Calculated properties

Pr2Ni2Cd (P4/mbm)
functional: r2SCAN
ΔEf: -0.31 eV per atom